DFT results

Calculations on Sr2Ni4Ga3Sn [C222] with GGA-PBEsol yield an average DOS within approximately ±0.4 eV of the Fermi level of 0.593 states/eV per atom.

Calculations on the neutral $\mathrm{V_{Cs}}$ defect in cesium copper sulfide (CsCu$_{4}$S$_{3}$) [P4/mmm] (32 atoms per supercell) with GGA-PBEsol yield an average DOS within approximately ±0.4 eV of the Fermi level of 0.547 states/eV per atom.

With PBEsol+D3(BJ), we obtain for Sr2Cu3O5 [Cmmm] an average DOS within approximately ±0.4 eV of the Fermi level of 0.272 states/eV per atom.

Calculations on the neutral $\mathrm{Ag_{In}}$ defect in intermetallic ZrAg$_{2}$In [P4mm] (32 atoms per supercell) with HSE yield an average DOS within approximately ±0.4 eV of the Fermi level of 0.509 states/eV per atom.